First-principles data

| Crystal | Space group | Functional | Result |
|---|---|---|---|
| Ba$_{2}$MgHfS$_{5}$ | #36 | r²SCAN+rVV10 and r²SCAN | elastic constant (C44) 27.8 GPa; elastic constant (C55) 31.1 GPa; elastic constant (C66) 32.7 GPa |
| NiAsO$_{4}$ | #109 | r²SCAN+U and HSE06 | elastic constant (C11) 361 GPa; elastic constant (C12) -3.3 GPa; elastic constant (C13) 161 GPa; elastic constant (C33) 463 GPa; elastic constant (C44) 119 GPa; elastic constant (C66) 30.8 GPa |
| Au$_{3}$AsS$_{3}$ | #161 | r2SCAN | elastic constant (C11) 49.0 GPa; elastic constant (C12) 26.5 GPa; elastic constant (C13) 29.7 GPa; elastic constant (C33) 44.1 GPa; elastic constant (C44) 14.0 GPa; elastic constant (C14) 2.1 GPa |
| BaAgAuGeS$_{4}$ | #5 | r²SCAN+rVV10 and r²SCAN | elastic constant (C46) -4.1 GPa |
| tugtupite (Na$_{4}$BeAlSi$_{4}$O$_{12}$Cl) | - | r2SCAN | elastic constant (C16) -2.2 GPa |
| BaTiTeO6 | P312 | r2SCAN | elastic constant (C11) 209 GPa; elastic constant (C12) 105 GPa; elastic constant (C13) 52.2 GPa; elastic constant (C33) 110 GPa; elastic constant (C44) 35.2 GPa; elastic constant (C15) -17.8 GPa |
| kappa-Ga2O3 | Pna21 | r2SCAN | elastic constant (C11) 341 GPa; elastic constant (C12) 167 GPa; elastic constant (C13) 139 GPa; elastic constant (C22) 297 GPa; elastic constant (C23) 138 GPa; elastic constant (C33) 302 GPa |
| CuFeV$_{4}$O$_{12}$ | #5 | r²SCAN+U and HSE06 | elastic constant (C46) -1.2 GPa |
| Zn$_{2}$GeSiN$_{4}$ | #4 | r2SCAN | elastic constant (C44) 106 GPa; elastic constant (C55) 119 GPa; elastic constant (C66) 93.0 GPa; elastic constant (C15) -0.8 GPa; elastic constant (C25) -2.9 GPa; elastic constant (C35) -1.1 GPa |
| CuNiV$_{4}$O$_{12}$ | #5 | r²SCAN+U and HSE06 | elastic constant (C46) -8.1 GPa |
| SrGa2O4 | P21 | r2SCAN | elastic constant (C11) 143 GPa; elastic constant (C12) 69.1 GPa; elastic constant (C13) 51.0 GPa; elastic constant (C22) 121 GPa; elastic constant (C23) 35.6 GPa; elastic constant (C33) 103 GPa |
| Nb3Sb(PO4)6 | R3 | r2SCAN | elastic constant (C11) 97.1 GPa; elastic constant (C12) 39.0 GPa; elastic constant (C13) 37.6 GPa; elastic constant (C33) 66.2 GPa; elastic constant (C44) 43.2 GPa; elastic constant (C14) -15.4 GPa |
| Nd$_{3}$FeO$_{6}$ | #36 | r²SCAN+U and HSE06 | elastic constant (C44) 50.1 GPa; elastic constant (C55) 43.6 GPa; elastic constant (C66) 44.6 GPa |
| La$_{2}$CoTi$_{3}$O$_{10}$ | #119 | r²SCAN+U and HSE06 | elastic constant (C11) 336 GPa; elastic constant (C12) 89.5 GPa; elastic constant (C13) 112 GPa; elastic constant (C33) 161 GPa; elastic constant (C44) 64.4 GPa; elastic constant (C66) 99.1 GPa |
| PbFe$_{3}$(PO$_{4}$)(SO$_{4}$)(OH)$_{6}$ | #160 | r²SCAN+U and HSE06 | elastic constant (C11) 149 GPa; elastic constant (C12) 43.5 GPa; elastic constant (C13) 41.5 GPa; elastic constant (C33) 107 GPa; elastic constant (C44) 44.2 GPa; elastic constant (C14) -1.4 GPa |
| CaAgScF$_{6}$ | #102 | r2SCAN | elastic constant (C11) 78.7 GPa; elastic constant (C12) 65.1 GPa; elastic constant (C13) 59.7 GPa; elastic constant (C33) 119 GPa; elastic constant (C44) 10.3 GPa; elastic constant (C66) 54.7 GPa |